Al2O3 on As-terminated In0.5Ga0.5As(001), As atom (bonded to 1 H at 1.52 Å, 1 Ga at 2.45 Å and 2 In at 2.60 to 2.61 Å; bonded to the added H; 9.4 Å into the In0.5Ga0.5As from the other interface) at As on Ga's site with added H (charge +1; 8.8 Å into the In0.5Ga0.5As from the interface) in a stack by PBEsol ΔSCF on HSE06 geometries (remark: atoms' shifts narrowly missed their lab check; one small model of the interface; the alloy is an ordered stand-in) => As 3d core-level shift relative to the mean binding energy inside defect-free In0.5Ga0.5As 0.04 eV, initial-state part of ΔE_B(As 3d) w.r.t. the mean E_B of interior sites in In0.5Ga0.5As with the defect absent -0.07 eV, screening part of ΔBE(As 3d) vs. avg. BE inside defect-free In0.5Ga0.5As 0.11 eV
reaction IrCp(CO)2* → Ir(cyclo[CCHCHCHCH])(CO)2* + H* on Ir(111) precovered with 7.4 O per nm², in-plane cell area 1.61 nm² by harmonic transition-state theory on r2SCAN+rVV10//rev-vdW-DF2 (remark: the same calculation in rev-vdW-DF2 missed its lab check on clean surfaces' barriers; the barrier may be far too high, as the path may not begin at the reactant's lowest pose; may be too fast, as any rise to the separated fragments isn't counted) => log10 of the rate constant of the forward reaction in s⁻¹ at 200 °C -1.8, log10 of the rate constant of the forward reaction in s⁻¹ at 300 °C 0.8, log10 of the rate constant of the forward reaction in s⁻¹ at 400 °C 2.6, log10 of the unblocked reaction probability per gas-surface encounter at 300 °C (no blocking by the layer) 0.0
3C-silicon carbide (F-43m), Mo_Si, 3C polytype, charge +1, spin 1/2, about D2d symmetry, nucleus: Mo with 4 C at 1.98 Å, part of the defect and with the most spin by HSE06 (remark: transition-metal guests' couplings missed their lab check; the orbital term is left out, and may be large) => principal value of A(⁹⁵Mo) smallest in magnitude 27.9 MHz, ⁹⁵Mo principal hyperfine coupling constant of intermediate magnitude 27.9 MHz, largest-magnitude principal value of the ⁹⁵Mo hyperfine tensor 111 MHz, core-polarization contribution to the isotropic ⁹⁵Mo hyperfine constant 15.7 MHz
one rhenium atom on an unsupported 1H-WSe2 monolayer with two neighbouring columns of selenium removed by RPBE on r2SCAN+rVV10 geometries (remark: the same calculation in r2SCAN+rVV10 missed its lab check; at its deepest site the atom has taken the place of one W, which it pushed off) => E_b at the lowest-energy site, relative to the free atom (positive = bound) 4.74 eV, energy change from an adatom on the pristine sheet to the most stable site -4.67 eV